Simulation summary

| Compound | Symmetry | System | Functional | Remark | Result |
|---|---|---|---|---|---|
| CuAu-type InGaAs2 | - | scandium substitutional on gallium, ordered phase of the alloy, minimum-energy defect configuration at each q | DD-r2SCAN | not checked against measurements | relaxation volume in charge state 0 11.6 Å³; slope of the defect formation energy versus biaxial strain in the (001) plane (tensile positive) for charge state 0 -76 meV/%; formation-energy slope versus tensile strain under uniaxial stress along [100] of the tetragonal cell, q = 0 -38 meV/% |
| LiF | Fm-3m, no. 225 | mode I cleavage on (210), lithium and fluorine in the top layer of each fracture surface, split between planes spaced 0.89 Å apart | DFT-r2SCAN | on a k-mesh that may miss the band edges | calculated electronic band gap (cleaved without relaxation, surfaces far apart) 6.92 eV |
| reaction Rh(C2H4)2(acac)* → Rh(C2H4)2* + acac* on Rh(111) precovered with 5.1 C2H5 per nm² | - | 1.57 nm² cell, acac: acetylacetonate | harmonic transition-state theory on RPBE//rev-vdW-DF2 | DFT didn't follow the whole path; may be too fast, as any rise to the separated fragments isn't counted; the reactant is unbound in this method, so this means little | log10(k1/s⁻¹), forward step, T = 200 °C -29.1; log10(k1/s⁻¹), forward step, T = 300 °C -21.7; log10(k1/s⁻¹), forward step, T = 400 °C -16.5 |
| non-crystalline Ga-Zn oxide of metal composition Ga:Zn = 1:2 | - | Zn atom (bonded to 4 O at 1.92 to 2.12 Å), pristine structure from quench run 6 | LAK on r2SCAN geometries | such values missed their lab check; a learned potential made the glass | ⁶⁷Zn NMR quadrupolar coupling parameter C_Q 27.8 MHz |
| C | Fd-3m | Mg on C's site next to N on C's site, charge +1, spin 1, about C3v symmetry, nucleus: C with 4 C at 1.52 to 1.55 Å, 2.32 Å from the atom with the most spin, mean of 6 alike | DD-PBE0 on HSE06 geometries | - | carbon-13 contact hyperfine coupling 11.5 MHz; ¹³C anisotropic hyperfine parameter b (A∥ = a + 2b) 2.54 MHz; net unpaired spin inside the atomic Voronoi polyhedron 0.036 electrons |
| fcc Ni | - | migration of the Au_Ni–V_Ni pair, path: the lowest for long-range travel | RPBE | this method missed its lab check | minimum eigenvalue of ΔPij = Pij(saddle) − ⟨Pij(ground state)⟩, averaged over orientations, P being the elastic dipole tensor (positive for expansion) -1.6 eV; second-largest eigenvalue of the migration dipole tensor P_sad − ⟨Pgs⟩, ground state averaged over its orientations, positive sign for dilation 0.5 eV; maximum eigenvalue of the elastic dipole difference P_saddle − ⟨Pgs⟩, with ⟨ ⟩ the average over orientations (positive = expansive) 7.6 eV |
| restructured form of amorphous Al2O3 with OH, subsequently with OH swapped for Cl at 5.4/nm² | - | recoil ejection of AlCl from the surface, kick along the outward normal to the group fragment of 1 Al and 1 Cl as a whole with ligands that it shared with its neighbours, which has 3 Al-O and 1 Cl-Al bonds to the surface and whose Al lies 3.80 Å below the highest atom, 1.11 nm² cell at 0 K | RPBE on r2SCAN geometries | not checked against measurements; a learned potential made the glass | frozen-atom removal energy (to take neutral fragment of 1 Al and 1 Cl far away with every atom frozen) 10.20 eV |
| bare MgO(100) | - | ordered monolayer of the carboxylic acid C7H6O2 (R-COOH → RCOO* + H*, R = phenyl, H* on a surface anion), 3.25 molecules per nm², 2 per cell | rev-vdW-DF2 | - | average number of bonds to the surface 2 per molecule; mean O_ads–Mg_surf bond length 2.09 Å |
| Y,Cl-codoped monoclinic Hf0.5Zr0.5O2 (P21/c) with Y on 6.25% of cation sites and Cl on 3.12% of anion sites | - | zero stress, one Hf15Zr15Y2O62Cl2 special quasirandom structure (SQS) | DFT-PBEsol | not checked against measurements | shortest pseudocubic lattice parameter 5.140 Å; intermediate-length cell edge in the pseudocubic setting 5.264 Å; pseudocubic long-axis length 5.267 Å |
| vacuum-separated Hf0.5Zr0.5O2 (101) slab containing 6 cation planes and constructed from the tetragonal structure (space group P42/nmc) | - | indexed with a 3.6 × 3.6 × 5.2 Å unit cell, Hf and Zr alternating plane by plane, unpassivated faces, 2 Nd at Hf sites plus 1 vacant O site per 45 Å² cell, dopants in the outermost cation layer | one-shot HSE06 on r2SCAN+rVV10 orbitals and geometries | the same calculation in r2SCAN+rVV10 missed its lab check; the doped film is only metastable; includes the doped film's leaving its phase with the dopants in the middle | ΔE_seg from the slab center, negative if favorable -0.432 eV per Nd |
| a single Sn adatom on Si(100)-(2×1), with one Cl on each dimer atom | - | - | DFT-PBEsol | the same calculation in r2SCAN+rVV10 missed its lab check on barriers; the adatom is metastable, as it's lower once it enters or rearranges the surface | lowest hopping diffusion barrier 0.967 eV; activation energy for surface diffusion by hopping, second-lowest-barrier direction 1.008 eV |
| non-crystalline Ga-Zn oxide of metal composition Ga:Zn = 5:1 | - | Ga atom (bonded to 4 O; 3.95 Å from the defect) at interstitial H (charge +1; as a hydroxyl; nearest metals Ga at 2.3 Å, Ga at 2.4 Å, Ga at 2.5 Å, Ga at 2.6 Å and Ga at 3.4 Å) | HSE06 on r2SCAN geometries | such values missed their lab check; a learned potential made the glass; includes a lasting rearrangement of the glass | ⁷¹Ga C_Q -9.0 MHz |
| Si-N bond breaking by OH⁻(aq) in SiCN modeled as a SiF3-N(CH3)2 cluster | - | associative attack at 1 molar etchant, with 3 more water molecules included explicitly | ωB97M-V/SMD//B3LYP-D4 | this method missed its lab check; ωB97M-V's Si-N barriers are far below those from measured etch rates | gas-phase electronic contribution to ΔG‡ at 25 °C -47.3 kJ mol⁻¹; continuum solvation contribution to ΔG‡ at 25 °C 27.9 kJ mol⁻¹; zero-point vibrational energy (ZPVE) contribution to the Gibbs energy of activation at 25 °C 7.5 kJ mol⁻¹; thermal correction to ΔH‡ at 25 °C (ZPE not included) -0.9 kJ mol⁻¹; ΔG‡ − ΔH‡ at 25 °C (entropic term, −TΔS‡) 55.3 kJ mol⁻¹ |
| F-terminated Ge(111) with one F per top-layer Ge atom | - | etch step (*Ge)3GeF + H2O(g) + H2O(g) → (*Ge)3Ge(OH) + HF(g) + H2O(g) (H2O replacing F, with a second H2O as the proton's relay), in-plane supercell area: 1.25 nm2 | r2SCAN+rVV10 | - | d_Ge-O (new bond, product) 1.77 Å |
| HfO2 | Pca21, no. 29 | chromium in an interstitial position, at the energy minimum of the migration path | DFT-r2SCAN | the supercell may bias an open shell's anisotropy; not checked against measurements | P_min (q = 0), lowest principal value of the elastic dipole tensor Pij (P > 0 for expansion) 13.2 eV; middle principal value of the elastic dipole tensor Pij at q = 0 (positive = expands the crystal) 15.6 eV; highest principal component of the elastic dipole tensor, P_max (charge state 0, positive for expansion of the host) 18.0 eV |
| amorphous InGaZnO4 with 6.9 OH/nm² | - | band of the antisymmetric C-H stretch of CH3 bonded to C (6 modes per cell) at the reacting site after the step O-H* + Si(OEt)4 → O-Si(OEt)3* + EtOH, slab model with a cell area of 1.2 nm² | r2SCAN+rVV10 | not checked against measurements; one small patch, and a learned potential made the glass; the product may have lower forms | per-cell infrared absorption intensity for light polarized normal to the surface 42 km/mol |